First-principles data

crystal & symmetry & theory & remark & formation energy [eV per atom] \\
\hline
IrZr6Sb2 & P-62m & LDA & doubtful: it includes the strain energy of another functional's geometry & -0.73 \\
LaScGa2 & Fm-3m & r2SCAN & - & -0.59 \\
Ag2Cu2PdNi7 & P1 & r2SCAN & doubtful: it includes the strain energy of another functional's geometry & 0.17 \\
SnSi5N8 & F-43m & PBEsol & - & -0.87 \\
CuRh5Fe4 & P4/mmm & r2SCAN & - & -0.21 \\
Pt4Rh7Ru & P-3m1 & HSE06 & - & -0.01 \\
Ni5IrCoMn2 & Cm & MACE-MPA-0 (machine-learned potential) & - & -0.06 \\
SnGe7C2 & I-4m2 & PBEsol & - & 0.53 \\
GaInB3Sb5 & Cm & PET-MAD-S 1.6 (machine-learned potential) & - & 0.23 \\
NiBe3Mg3O8 & C2/m & r2SCAN & - & -2.26 \\
In2Ga3AsSb4 & Imm2 & HSE06 & doubtful: it includes the strain energy of another functional's geometry & -0.25 \\
ordered Ta0.5Nb0.5W2 & P-3m1 & HSE06 & doubtful: it includes the strain energy of another functional's geometry & -0.07 \\
AlGaSeSTe & Cc & SevenNet-0 (machine-learned potential) & - & -0.70 \\
TiWNb2C4 & R3m & r2SCAN & - & -0.60 \\
ordered Sr0.5Ca1.5Ge & Pmc21 & r2SCAN & - & -0.72 \\
Hg2Zn6SeSTe6 & Cm & PBEsol & - & -0.36 \\
Zr3GeSi & Cmmm & TPSS & doubtful: it includes the strain energy of another functional's geometry & -0.93 \\
SnSr2I6 & C2/m & optB86b-vdW & doubtful: it includes the strain energy of another functional's geometry & -1.66 \\
ordered In1.5Ga0.5S3 & P1 & HSE06 & - & -0.67 \\
Nb2NaScO7 & C2 & PBEsol & - & -2.86 \\
perovskite cadmium hafnate & - & TPSS & doubtful: it includes the strain energy of another functional's geometry & -2.58 \\
ULi3O4 & I4/mmm & r2SCAN & doubtful: it includes the strain energy of another functional's geometry & -2.90 \\
Ga2Ni4La3 & C2/m & PET-OMat-S (machine-learned potential) & - & -0.50 \\
WMoBaO6 & P312 & LDA & doubtful: it includes the strain energy of another functional's geometry & -2.55 \\